Calculated properties

We ran HSE on hexagonal Ti₆HfSiC₄ (#187) and found that its density of electronic states g(E) within roughly 0.4 eV on either side of the Fermi level is 0.327 states/eV per atom.

When substitutional Zr on the Al site (Zr_Al) (6-fold site) in δ-Ni₂Al₃ (1 in 18) is calculated with r²SCAN, the density of electronic states g(E) within roughly 0.4 eV on either side of the Fermi level is 0.292 states/eV per atom.

When orthorhombic MoTa₇ (#47) is calculated with HSE, the density of electronic states g(E) within roughly 0.4 eV on either side of the Fermi level is 0.907 states/eV per atom.

When substitutional Pd on the Zn site (Pd_Zn) (6-fold site) in hexagonal Zn₅Sr (#191) (1 in 30) is calculated with HISS, the density of electronic states g(E) within roughly 0.4 eV on either side of the Fermi level is 0.334 states/eV per atom.

When substitutional Si on the As site (Si_As) (next to 6 Rh and 3 Sc) in trigonal RhScAs (#157) (1 in 9) is calculated with GGA-PBEsol, the density of electronic states g(E) within roughly 0.4 eV on either side of the Fermi level is 0.622 states/eV per atom.

We ran HISS on substitutional Nb on the Mo site (Nb_Mo) (site 1 of 3) in rhombohedral Mo₇W (#166) (1 in 28) and found that its density of electronic states g(E) within roughly 0.4 eV on either side of the Fermi level is 0.378 states/eV per atom.

We ran r²SCAN+rVV10 on a neutral Cd interstitial (Cdᵢ) in tetragonal SnCdS₂ (#123) (32-atom cell) and found that its density of electronic states g(E) within roughly 0.4 eV on either side of the Fermi level is 0.191 states/eV per atom.

When substitutional Pb on the Si site (Pb_Si) in tetragonal Ga₃Pt₄Y₂Si (#115) (1 in 4) is calculated with r²SCAN, the density of electronic states g(E) within roughly 0.4 eV on either side of the Fermi level is 0.431 states/eV per atom.

When orthorhombic GaAlNi₄TiSc (#44) is calculated with GGA-PBEsol, the density of electronic states g(E) within roughly 0.4 eV on either side of the Fermi level is 0.708 states/eV per atom and the mixing energy relative to ScTiNi₄Al₂ and ScTiNi₄Ga₂ in the P6̄m2 structure is -0.748 meV atom⁻¹.

When substitutional Pt on the Ni site (Pt_Ni) in monoclinic CuAg₂NiO₄ (#10) (1 in 4) is calculated with r²SCAN (remark: doubtful: the cell isn't fully relaxed), the density of electronic states g(E) within roughly 0.4 eV on either side of the Fermi level is 0.267 states/eV per atom, the spin polarization P close to the Fermi level is -4.65 %, the net μ_spin per cell is 10.58 μB and the largest local spin magnetic moment μ_spin is 1.429 μB.

When orthorhombic Pt₄NiRh₃Ag (#42) is calculated with r²SCAN, the density of electronic states g(E) within roughly 0.4 eV on either side of the Fermi level is 1.083 states/eV per atom, the spin polarization P close to the Fermi level is -30.56 %, the largest local spin magnetic moment μ_spin is 1.105 μB and the mixing energy relative to AgRh₃Pt₅ and AgRh₃Ni₅ in the Fmm2 structure is -30.99 meV atom⁻¹.

We ran BEEF-vdW on substitutional B on the N site (B_N) (site 2 of 3) in trigonal TiHf₅C₃N₃ (#156) (1 in 9) and found that its density of electronic states g(E) within roughly 0.4 eV on either side of the Fermi level is 0.238 states/eV per atom.

When the neutral C vacancy (V_C) (next to 4 Mo and 2 W) in monoclinic Mo₅WC₃ (#8) (36-atom cell) is calculated with r²SCAN, the density of electronic states g(E) within roughly 0.4 eV on either side of the Fermi level is 0.470 states/eV per atom.

We ran r²SCAN on the neutral Ir vacancy (V_Ir) (next to 4 Ir and 8 Nb) in orthorhombic RhIr₃Nb₄ (#47) (32-atom cell) and found that its density of electronic states g(E) within roughly 0.4 eV on either side of the Fermi level is 0.806 states/eV per atom.

When a neutral Ta-on-V antisite in Ta2V3W (R-3m) (24-atom cell) is calculated with r²SCAN+D3(BJ)-ATM, the density of electronic states g(E) within roughly 0.4 eV on either side of the Fermi level is 0.632 states/eV per atom.

We ran PBEsol+D3(BJ) on tetragonal Ge₄SiC (#119) and found that its density of electronic states g(E) within roughly 0.4 eV on either side of the Fermi level is 0.110 states/eV per atom.

When Ta substituting for W (site 2 of 2) in Nb2W2S7Te (P3m1) (1 in 6) is calculated with r²SCAN+D3(BJ)-ATM, the density of electronic states g(E) within roughly 0.4 eV on either side of the Fermi level is 0.492 states/eV per atom.

When neutral Au on the Sb site (Au_Sb) in tetragonal SnAuSb₂ (#122) (32-atom cell) is calculated with HSE, the density of electronic states g(E) within roughly 0.4 eV on either side of the Fermi level is 0.389 states/eV per atom.

We ran HSE on substitutional Al on the Si site (Al_Si) (site 5 of 6) in trigonal Si₃GeSn₂ (#156) (1 in 18) and found that its density of electronic states g(E) within roughly 0.4 eV on either side of the Fermi level is 0.086 states/eV per atom.

We ran LDA on substitutional vanadium on the Sb site in famatinite-type Cu₃SbSe₄ (1 in 4) and found that its density of electronic states g(E) within roughly 0.4 eV on either side of the Fermi level is 0.427 states/eV per atom.

When P substituting for As (site 4 of 4) in Zr7As4 (P-1) (1 in 16) is calculated with r²SCAN, the density of electronic states g(E) within roughly 0.4 eV on either side of the Fermi level is 0.629 states/eV per atom.

We ran r²SCAN on substitutional In on the Al site (In_Al) (next to 6 Al, 2 Cu, 4 Ni and 2 Pt) in tetragonal Al₆Cu₃Ni₂Pt (#107) (16.7% In) and found that its density of electronic states g(E) within roughly 0.4 eV on either side of the Fermi level is 0.266 states/eV per atom.

When substitutional As on the Si site (As_Si) (site 4 of 5) in tetragonal W₄GeSi₇ (#99) (1 in 28) is calculated with SOGGA, the density of electronic states g(E) within roughly 0.4 eV on either side of the Fermi level is 0.159 states/eV per atom.

We ran GGA-PBEsol on substitutional Pd on the Ag site (Pd_Ag) in tetragonal Ag₂Au₂Sr (#139) (1 in 10) and found that its density of electronic states g(E) within roughly 0.4 eV on either side of the Fermi level is 0.320 states/eV per atom.

We ran HISS on substitutional B on the C site (B_C) (site 1 of 2) in monoclinic GeSi₁₁C₂ (#8) (1 in 6) and found that its density of electronic states g(E) within roughly 0.4 eV on either side of the Fermi level is 0.068 states/eV per atom.

When the neutral Au vacancy (V_Au) (site 2 of 2) in monoclinic ZnAgAu₆Sr₂ (#12) (30-atom cell) is calculated with BLYP, the density of electronic states g(E) within roughly 0.4 eV on either side of the Fermi level is 0.359 states/eV per atom.

We ran HSE on Ti3Co2Ga3 (P31m) and found that its density of electronic states g(E) within roughly 0.4 eV on either side of the Fermi level is 0.291 states/eV per atom.

We ran r²SCAN on the neutral Zr vacancy (V_Zr) in cubic Ni₄ZrHf (#216) (24-atom cell) and found that its density of electronic states g(E) within roughly 0.4 eV on either side of the Fermi level is 0.769 states/eV per atom.

When a neutral V vacancy in V2W (Fd-3m) (24-atom cell) is calculated with r²SCAN, the density of electronic states g(E) within roughly 0.4 eV on either side of the Fermi level is 0.757 states/eV per atom.

We ran HSE on Ti substituting for Zr in Hf3Zr2C2N3 (C2/m) (1 in 6) and found that its density of electronic states g(E) within roughly 0.4 eV on either side of the Fermi level is 0.194 states/eV per atom.

We ran r²SCAN on Sr2PdNi3Sn4 (P-4m2) and found that its density of electronic states g(E) within roughly 0.4 eV on either side of the Fermi level is 0.579 states/eV per atom.

We ran HSE on Ge substituting for Al (next to 8 Al and 4 V) in TaVAl6 (P4/mmm) (4.17% Ge) and found that its density of electronic states g(E) within roughly 0.4 eV on either side of the Fermi level is 0.134 states/eV per atom.